With GGA-PBEsol, we obtain for TiSnS2Se2 (space group P3m1) (remark: doubtful: it includes the strain energy of another functional's geometry) a formation energy of -0.78 eV per atom.